Calculated properties

Calculations on the gas-phase dissociative ionization e⁻ + Ru(CO)(PMe3) → Ru(CO)⁺ + PMe3 + 2 e⁻ with CCSD(T)//ωB97X-D3(BJ) (remark: not checked against measurements; some of this molecule's thresholds have a large triples correction; a ground state's spin is unsure) yield a thermodynamic energy threshold E_thr at 0 K of 9.60 eV.